Calculated properties

reidite (zirconium(IV) silicate) was studied in r2SCAN, where its lowest zone-centre optic mode frequency (negative when imaginary) equals 200.0 cm-1. Within PET-MAD-S 1.6 (machine-learned potential), IrBiTe in P213 is found to have a heat of formation of -0.3 eV per atom. Within r2SCAN, PtAu intermetallic in P63/mmc, hexagonal is found to have a mass density of 19.92 g/cc, a mean NN distance of 2.814 angstrom, an a of 2.814 angstrom, a unit-cell edge length c of 9.532 angstrom and a shortest Au–X distance (X any atom) of 2.814 angstrom. SbNbO4 in I41/a, tetragonal was studied in r2SCAN, where its mass density equals 6.080 g/cc, its mean NN distance equals 1.960 angstrom, its a equals 5.241 angstrom, its unit-cell edge length c equals 11.08 angstrom and its average Sb-site bond length (8 nearest neighbors) equals 2.386 angstrom. As measured, SbNbO4 (stibiocolumbite, Pna21) has a density of 5.68 g/cm³ (calculated from unit cell, X-ray). Within LDA, Ba3Rh6ZnCd2 intermetallic in C2/m, monoclinic (remark: doubtful: it includes the strain energy of another functional's geometry) is found to have an enthalpy of mixing ΔH_mix from the R-3m end members BaRh2Zn and BaRh2Cd of 5.233 meV per atom. Within PBEsol, V2Mo in I4/mmm is found to have an atomic volume of 14 A^3/atom. lead zinc selenide (Pb3Zn2Se5) in C2/m, monoclinic was studied in PBEsol, where its lowest zone-centre optic mode frequency (negative when imaginary) equals 20.23 cm-1. Within PET-OMat-S+D3(BJ) (machine-learned potential), zirconium trisulphide in P21/m, monoclinic (uniaxial ε_[100] = +2%, ε⊥ = 0) is found to have a total energy per atom referenced to zero strain of 2.728 meV per atom and a stress along the uniaxial loading direction (positive for tension) of 2.089 GPa. lanthanum copper aluminum silicide (LaCuAlSi2) in I-4m2, tetragonal was studied in HSE12s, where its mean density of states in a window of roughly ±0.2 eV centred on EF equals 0.353 states/eV per atom. Within HISS, beryllium mercury sulfide (BeHg3S4) in I-42m, tetragonal ((001) plane strained biaxially by +1%) is found to have a computed smallest valence-to-conduction band gap at the same k-point of 1.860 eV, a total energy per atom referenced to zero strain of 1.053 meV per atom and a mean in-plane normal stress in the tension-positive convention of 0.765 GPa. SnO in Pmn21 (+0.75% shear strain between [100] and [010]) was studied in r2SCAN+rVV10, where its computed smallest valence-to-conduction band gap at the same k-point equals 2.351 eV. Experiment gives unstrained SnO (P4/nmm) a smallest direct gap of 2.27 eV. Ni2In intermetallic in Fd-3m, cubic was studied in PBEsol (remark: doubtful), where its electron mean free path at room temperature equals 2.728 nm. Within r2SCAN, Ti3W2Ru in P4/mmm is found to have a heat of formation of -0.2 eV per atom. ZrAuCu4 in F-43m (-1.6% biaxial strain in the (111) plane) was studied in r2SCAN+SOC, where its mean density of states in a window of roughly ±0.2 eV centred on EF equals 0.534 states/eV per atom, its total energy per atom referenced to zero strain equals 6.998 meV per atom and its mean in-plane normal stress in the tension-positive convention equals -5.206 GPa. CoAlRuCu intermetallic in I4/mmm, tetragonal was studied in PBEsol, where its compression modulus equals 195 GPa. Within LDA, K2Li2SeTe in P4mm, tetragonal ([110] axis strained uniaxially by +1.2%) is found to have a computed VBM–CBM gap of 2.4 eV. Within r2SCAN, ordered InP0.8Sb0.2 in I-4m2, tetragonal ((001)-plane biaxial strain: -3%, cell clamped out of plane) is found to have a lowest zone-centre optic mode frequency (negative when imaginary) of 32.17 cm-1. Ca2Pd3Ga intermetallic in R-3m, rhombohedral was studied in AM05, where its mean density of states in a window of roughly ±0.2 eV centred on EF equals 0.402 states/eV per atom. Within DD-r2SCANH, HgSbO2I in P21/m, monoclinic is found to have a computed VBM–CBM gap of 3.1 eV. Ga5AlAs4N2 in P3m1, trigonal was studied in PBEsol, where its compression modulus equals 83 GPa. lead mercury zinc selenide (PbHg2ZnSe4) in Pm, monoclinic was studied in BEEF-vdW (remark: doubtful: the gap is so narrow that the bands may be inverted), where its harmonic mean of the directional hole effective masses equals 0.814 m_e. Within r2SCAN, ordered Mg0.5Zn0.5Se in R3m, rhombohedral is found to have an a of 4.099 angstrom, a unit-cell edge length c of 20.15 angstrom, a mass density of 4.207 g/cc, a mean NN distance of 2.483 angstrom, a minimum first-shell distance around Se of 2.454 angstrom and a longest Se–X distance (X = first-shell neighbor) of 2.576 angstrom. cesium gold bromide (Cs3Au2Br) in Immm, orthorhombic was studied in PBEsol, where its computed smallest valence-to-conduction band gap at the same k-point equals 2.658 eV. Within r2SCAN, Tl2AsPF8 in C2, monoclinic is found to have a heat of formation of -2.2 eV per atom.